DFT results

Task: estimate the MACE-MPA-0 (machine-learned potential) result for CaPtGeH [P4/nmm].
Answer: VRH shear modulus G 32.61 GPa, E_VRH 83.49 GPa, c11 105.9 GPa, c12 38.03 GPa, c13 50.03 GPa and c33 82.38 GPa

Task: estimate the HSE result for L12-ordered AgCu3.
Answer: VRH shear modulus G 41.42 GPa, E_VRH 110.8 GPa, c11 141.8 GPa, c12 99.38 GPa, c44 64.70 GPa and Poisson's ratio (Hill) 0.337

Q: What does PET-OMAD-S (machine-learned potential) give for Cr3Si-type Nb3Rh?
A: The VRH shear modulus G is 73.00 GPa, the E_VRH is 193.3 GPa, the c11 is 320.4 GPa, the c12 is 114.1 GPa, the c44 is 57.76 GPa and the Poisson's ratio (Hill) is 0.324.

Task: estimate the SevenNet-0 (machine-learned potential) result for La2Al3Si [Pmm2].
Answer: VRH shear modulus G 24.03 GPa, E_VRH 64.07 GPa, Poisson's ratio (Hill) 0.333, aggregate compressional wave velocity V_P 4.643 km s⁻¹, transverse acoustic velocity v_T in polycrystalline form 2.323 km s⁻¹ and θ_D^el 268.8 K

Task: estimate the GGA-PBEsol result for BeCd4S2Te3 [R3m].
Answer: VRH shear modulus G 16.78 GPa, E_VRH 45.25 GPa, c11 73.10 GPa, c12 35.46 GPa, c13 35.07 GPa and c33 94.12 GPa

Q: What does LDA give for Sr2AuSb [Fm-3m]?
A: The VRH shear modulus G is 27.30 GPa, the E_VRH is 68.98 GPa, the c11 is 93.03 GPa, the c12 is 26.41 GPa and the c44 is 23.89 GPa.

Q: What does PET-OMAD-S (machine-learned potential) give for CdGaSbSe [R3m]?
A: The VRH shear modulus G is 21.17 GPa, the E_VRH is 55.45 GPa, the c11 is 82.18 GPa, the c12 is 33.34 GPa, the c13 is 28.88 GPa and the c33 is 90.79 GPa.

Q: What does GGA-PBEsol give for Cs2BaCa2Se4 [C2/m]?
A: The VRH shear modulus G is 8.55 GPa, the E_VRH is 21.88 GPa, the highest zone-center phonon frequency of the computed cell is 258.0 1/cm, the Poisson's ratio (Hill) is 0.279, the aggregate compressional wave velocity V_P is 2.670 km s⁻¹ and the transverse acoustic velocity v_T in polycrystalline form is 1.478 km s⁻¹.

Q: What does PET-OMat-S (machine-learned potential) give for Ti2MoCu [P4/mmm]?
A: The VRH shear modulus G is 36.98 GPa, the E_VRH is 101.9 GPa, the c11 is 209.3 GPa, the c12 is 128.2 GPa, the c13 is 92.61 GPa and the c33 is 206.3 GPa.

Q: What does MACE-MPA-0 (machine-learned potential) give for TaNb3Au [Cm]?
A: The VRH shear modulus G is 51.87 GPa, the E_VRH is 140.8 GPa, the highest zone-center phonon frequency of the computed cell is 166.6 1/cm, the ΔE_mix vs. I4/m Ta4Au and I4/m Nb4Au is 1.623 meV/atom, the Poisson's ratio (Hill) is 0.357 and the aggregate compressional wave velocity V_P is 4.396 km s⁻¹.

Task: estimate the SOGGA result for Hg2Cd4SeTe5 [P3m1].
Answer: VRH shear modulus G 12.99 GPa, E_VRH 35.47 GPa, c11 61.80 GPa, c12 37.60 GPa, c13 30.54 GPa and c33 73.02 GPa

Q: What does PET-MAD-S 1.6 (machine-learned potential) give for CaScGa [P4/nmm]?
A: The VRH shear modulus G is 41.05 GPa, the E_VRH is 98.82 GPa, the c11 is 109.6 GPa, the c12 is 18.42 GPa, the c13 is 35.45 GPa and the c33 is 102.7 GPa.

Task: estimate the MACE-MPA-0 (machine-learned potential) result for Ti4PdAg3 [P4/mmm].
Answer: VRH shear modulus G 37.13 GPa, E_VRH 101.2 GPa, c11 156.8 GPa, c12 93.48 GPa, c13 110.9 GPa and c33 172.2 GPa

Q: What does PET-OMat-S (machine-learned potential) give for Ca2LaAl9 [R-3m]?
A: The VRH shear modulus G is 39.21 GPa, the E_VRH is 97.94 GPa, the c11 is 117.5 GPa, the c12 is 35.04 GPa, the c13 is 37.26 GPa and the c33 is 132.0 GPa.

Q: What does MACE-MPA-0 (machine-learned potential) give for Ce2TiAlO6 [R-3] (remark: doubtful: the cell is unstable against strain in DFT)?
A: The VRH shear modulus G is 61.07 GPa, the E_VRH is 164.5 GPa, the c11 is 258.4 GPa, the c12 is 150.9 GPa, the c13 is 132.1 GPa and the c33 is 264.7 GPa.

Q: What does GGA-PBEsol give for Cd4Zn2Se5Te [P3m1]?
A: The VRH shear modulus G is 16.34 GPa, the E_VRH is 44.35 GPa, the c11 is 71.47 GPa, the c12 is 41.71 GPa, the c13 is 37.03 GPa and the c33 is 94.07 GPa.

Task: estimate the PET-OMAD-S (machine-learned potential) result for Sr2AgCd [Amm2].
Answer: VRH shear modulus G 11.99 GPa, E_VRH 31.20 GPa, Poisson's ratio (Hill) 0.301, aggregate compressional wave velocity V_P 2.880 km s⁻¹, transverse acoustic velocity v_T in polycrystalline form 1.536 km s⁻¹ and θ_D^el 160.4 K

Task: estimate the GGA-PBEsol result for Ca4N2HCl [R-3m].
Answer: VRH shear modulus G 41.27 GPa, E_VRH 100.5 GPa, c11 138.1 GPa, c12 37.07 GPa and c13 26.11 GPa

Q: What does PET-MAD-S 1.6 (machine-learned potential) give for GaAl2B2N5 [R3m]?
A: The VRH shear modulus G is 127.5 GPa, the E_VRH is 325.7 GPa, the c11 is 390.5 GPa, the c12 is 203.1 GPa, the c13 is 90.10 GPa and the c33 is 657.6 GPa.

Task: estimate the PET-OMat-S (machine-learned potential) result for TiWSi4 [F222].
Answer: VRH shear modulus G 125.4 GPa, E_VRH 305.0 GPa, Poisson's ratio (Hill) 0.216, aggregate compressional wave velocity V_P 7.102 km s⁻¹, transverse acoustic velocity v_T in polycrystalline form 4.274 km s⁻¹ and θ_D^el 585.7 K

Q: What does GGA-PBEsol give for PbGe2Te3 [Cm]?
A: The VRH shear modulus G is 19.19 GPa, the E_VRH is 49.59 GPa, the Poisson's ratio (Hill) is 0.292, the aggregate compressional wave velocity V_P is 3.040 km s⁻¹ and the transverse acoustic velocity v_T in polycrystalline form is 1.648 km s⁻¹.

Q: What does GGA-PBEsol give for In2PbI6 [R3]?
A: The VRH shear modulus G is 3.79 GPa, the E_VRH is 10.25 GPa, the c11 is 16.44 GPa, the c12 is 10.71 GPa and the c13 is 8.08 GPa.

Q: What does GGA-PBEsol give for Zn4SnSiO8 [I-4]?
A: The VRH shear modulus G is 31.24 GPa, the E_VRH is 86.02 GPa, the highest zone-center phonon frequency of the computed cell is 844.9 1/cm, the Poisson's ratio (Hill) is 0.377, the aggregate compressional wave velocity V_P is 5.526 km s⁻¹ and the transverse acoustic velocity v_T in polycrystalline form is 2.459 km s⁻¹.

Task: estimate the EAM (force field) result for Mg2PtCu [Fm-3m].
Answer: VRH shear modulus G 20.82 GPa, E_VRH 58.66 GPa and Poisson's ratio (Hill) 0.409